First-principles data

| Crystal | Case | Theory | Remark | Result |
|---|---|---|---|---|
| gas-phase reaction AuMe(NMe3) → AuMe + NMe3 | - | PBE0-D3(BJ) | this method missed its lab check | bond strength as the dissociation enthalpy at T = 298 K 128.2 kJ mol⁻¹; molar reaction entropy Δ_rS_m at 298 K and 1 bar 150 J/(mol K) |
| gas-phase reaction Zn(acac)2(CO) → Zn(acac)2 + CO | acac: acetylacetonato | ωB97M(2)//PBE0-D3(BJ) | not checked against measurements; a ligand is only loosely held | bond strength as the dissociation enthalpy at T = 298 K 6.7 kJ mol⁻¹ |
| gas-phase reaction Mo(PF3)6 → Mo(PF3)5 + PF3 | - | ωB97M-V//PBE0-D3(BJ) | this method missed its lab check | bond strength as the dissociation enthalpy at T = 298 K 180.4 kJ mol⁻¹; ΔG_rxn at 298 K and 1 bar 119 kJ mol⁻¹; ΔG_rxn at 500 K and 1 bar 75 kJ mol⁻¹; ΔG_rxn at 700 K and 1 bar 32 kJ mol⁻¹ |
| gas-phase reaction ZrBr(OMe)3 → ZrBr(OMe)2 + OMe | - | ωB97M-V//PBE0-D3(BJ) in PySCF | not checked against measurements | bond strength as the dissociation enthalpy at T = 298 K 469.7 kJ mol⁻¹ |
| gas-phase reaction Sb(SH)3 → Sb(SH)2 + SH | - | PBE0-D3(BJ) | not checked against measurements | bond strength as the dissociation enthalpy at T = 298 K 251.0 kJ mol⁻¹; molar reaction entropy Δ_rS_m at 298 K and 1 bar 148 J/(mol K) |
| gas-phase reaction Mo(NMe2)4 → Mo(NMe2)3 + NMe2 | - | ωB97M(2)//PBE0-D3(BJ) | not checked against measurements | bond strength as the dissociation enthalpy at T = 298 K 315.8 kJ mol⁻¹ |
| gas-phase reaction GaH2F → GaHF + H | - | ωB97M(2)//PBE0-D3(BJ) | not checked against measurements | bond strength as the dissociation enthalpy at T = 298 K 330.3 kJ mol⁻¹ |
| gas-phase reaction ZrF2Cl2 → ZrF2Cl + Cl | - | r2SCAN-D4//PBE0-D3(BJ) | not checked against measurements | bond strength as the dissociation enthalpy at T = 298 K 491.5 kJ mol⁻¹ |
| gas-phase reaction Be(OMe)2 → Be(OMe) + OMe | - | PBE0-D3(BJ) | not checked against measurements | bond strength as the dissociation enthalpy at T = 298 K 479.4 kJ mol⁻¹; molar reaction entropy Δ_rS_m at 298 K and 1 bar 126 J/(mol K) |
| gas-phase reaction Si(NMe2)3(OPh) → Si(NMe2)3 + OPh | - | CCSD(T)//PBE0-D3(BJ) | not checked against measurements | bond strength as the dissociation enthalpy at T = 298 K 445.7 kJ mol⁻¹ |
| gas-phase reaction SnCl2(OiPr)2 → SnCl2(OiPr) + OiPr | - | ωB97M-V//PBE0-D3(BJ) | not checked against measurements | bond strength as the dissociation enthalpy at T = 298 K 310.8 kJ mol⁻¹; ΔG_rxn at 298 K and 1 bar 249 kJ mol⁻¹; ΔG_rxn at 500 K and 1 bar 204 kJ mol⁻¹; ΔG_rxn at 700 K and 1 bar 160 kJ mol⁻¹ |
| gas-phase reaction SiF4(C2H4) → SiF4 + C2H4 | - | r2SCAN-D4//PBE0-D3(BJ) | not checked against measurements; a ligand is only loosely held | bond strength as the dissociation enthalpy at T = 298 K 6.7 kJ mol⁻¹ |
| the gas-phase reaction Ti(OMe)3(OtBu) → Ti(OMe)2(OtBu) + OMe | - | PBE0-D3(BJ) | not checked against measurements | bond strength as the dissociation enthalpy at T = 298 K 372.7 kJ mol⁻¹; molar reaction entropy Δ_rS_m at 298 K and 1 bar 183 J/(mol K) |
| gas-phase reaction InMe2(NEtMe) → InMe2 + NEtMe | - | ωB97M(2)//PBE0-D3(BJ) | not checked against measurements | bond strength as the dissociation enthalpy at T = 298 K 270.7 kJ mol⁻¹ |
| the gas-phase reaction Si(vinyl)F3 → SiF3 + vinyl | - | ωB97M(2)//PBE0-D3(BJ) | not checked against measurements | bond strength as the dissociation enthalpy at T = 298 K 455.2 kJ mol⁻¹ |
| gas-phase reaction Sc(SiH3)Cl2 → ScCl2 + SiH3 | - | ωB97M-V//PBE0-D3(BJ) in PySCF | not checked against measurements | bond strength as the dissociation enthalpy at T = 298 K 220.9 kJ mol⁻¹ |
| gas-phase reaction RhF3 → RhF2 + F | - | ωB97M(2)//PBE0-D3(BJ) | not checked against measurements | bond strength as the dissociation enthalpy at T = 298 K 247.5 kJ mol⁻¹ |
| the gas-phase reaction Cu(allyl)2 → Cu(allyl) + allyl | - | PBE0-D3(BJ) | not checked against measurements | bond strength as the dissociation enthalpy at T = 298 K 144.2 kJ mol⁻¹; molar reaction entropy Δ_rS_m at 298 K and 1 bar 165 J/(mol K) |
| the gas-phase reaction Fe(iPr-fmd)3 → Fe(iPr-fmd)2 + iPr-fmd | iPr-fmd: N,N'-diisopropylformamidinato | ωB97M-V//PBE0-D3(BJ) | not checked against measurements; a ground state's spin is unsure | bond strength as the dissociation enthalpy at T = 298 K 183.3 kJ mol⁻¹; ΔG_rxn at 298 K and 1 bar 110 kJ mol⁻¹; ΔG_rxn at 500 K and 1 bar 60 kJ mol⁻¹; ΔG_rxn at 700 K and 1 bar 11 kJ mol⁻¹ |
| the gas-phase reaction SrEt2 → SrEt + Et | - | ωB97M(2)//PBE0-D3(BJ) | not checked against measurements | bond strength as the dissociation enthalpy at T = 298 K 165.3 kJ mol⁻¹ |
| the gas-phase reaction TeMeCl → TeMe + Cl | - | PBE0-D3(BJ) | spin-orbit coupling is treated only roughly | bond strength as the dissociation enthalpy at T = 298 K 260.9 kJ mol⁻¹; molar reaction entropy Δ_rS_m at 298 K and 1 bar 113 J/(mol K) |
| gas-phase reaction Ir(allyl)(CO)2 → Ir(allyl)(CO) + CO | - | PBE0-D3(BJ) | not checked against measurements | bond strength as the dissociation enthalpy at T = 298 K 259.5 kJ mol⁻¹; molar reaction entropy Δ_rS_m at 298 K and 1 bar 159 J/(mol K) |
| gas-phase reaction CoBr → Co + Br | - | ωB97M(2)//PBE0-D3(BJ) | - | bond strength as the dissociation enthalpy at T = 298 K 313.5 kJ mol⁻¹ |
| the gas-phase reaction GaMe2(OMe) → GaMe2 + OMe | - | r2SCAN-D4//PBE0-D3(BJ) | not checked against measurements | bond strength as the dissociation enthalpy at T = 298 K 374.5 kJ mol⁻¹ |